* PdRuSb (space group F-43m, cubic): DFT-PBEsol bulk modulus 167 GPa
* Zn3AgBa2 (space group Fmmm, orthorhombic), Li on the Ag site (Li_Ag), sublattice concentration 1/4: r2SCAN+SOC (remark: doubtful: it includes the strain energy of another functional's geometry) substitution energy 0.6 eV
* Y2S2Se (space group Immm, orthorhombic), P on the S site (P_S), sublattice concentration 1/14: r2SCAN+D3(BJ)-ATM computed widest gap near the Fermi level 1.314 eV, computed gap between filled and empty levels 0.538 eV
* Cs2As3 (space group Fmmm, orthorhombic): DD-RSH-CAM computed widest gap near the Fermi level 1.478 eV, computed gap between filled and empty levels 1.478 eV
* MnZnSiO5 (space group P-1, triclinic), Re on the Mn site (Re_Mn) (site 1 of 2), sublattice concentration 1/4: hybrid DFT (HSE06) (remark: not the ground state; doubtful) computed widest gap near the Fermi level 0.820 eV
* Al16Pt7Ti6 (space group Fm-3m, cubic), Pd on the Pt site (Pd_Pt) (site 1 of 2), sublattice concentration 1/7: DFT (LDA) density of states within about 0.4 eV of the Fermi level 0.354 states/eV per atom
* wolframite-type TaScO4, Al on the Ta site (Al_Ta), sublattice concentration 1/4: DD-r2SCANH computed gap between filled and empty levels 3.032 eV, net spin moment of the cell 2 μB, largest spin moment on one atom 0.826 μB
* SiBiTe3, sheet: hybrid DFT (HSE06) ionization energy 5.8 eV
* NiSeS, sheet: DFT-PBEsol work function 5.0 eV
* RhPdNiAl (space group F-43m), neutral Pd-on-Al antisite, 32-atom cell: DFT-PBEsol density of states within about 0.4 eV of the Fermi level 1.206 states/eV per atom, spin polarisation near the Fermi level -45.75 %, largest spin moment on one atom 0.703 μB
* Ga3La (space group C2/m, monoclinic): DFT (r2SCAN) density of states within about 0.4 eV of the Fermi level 0.256 states/eV per atom
* MoNbTa2B4 (space group Amm2, orthorhombic), neutral B vacancy (V_B) (site 1 of 3), pure-element reservoirs, 24-atom supercell: BEEF-vdW (remark: doubtful: it includes the strain energy of another functional's geometry) formation energy 2.3 eV
* ordered BeGeP0.5Sb0.5As (space group C2, monoclinic): DFT (r2SCAN) volume 20 Å³ per atom
* MoZnF6(11-20) (space group R-3, rhombohedral), slab thickness = 13.0 Å: HSE12s electron affinity 6.0 eV
* Sn6Pd4La(001) (space group I-42m, tetragonal), slab thickness = 5.0 Å: DFT (r2SCAN) (remark: doubtful) density of states within about 0.2 eV of the Fermi level 0.558 states/eV per atom
* V5Sn (space group Cmmm): r2SCAN+D3(BJ) density of states within about 0.2 eV of the Fermi level 0.843 states/eV per atom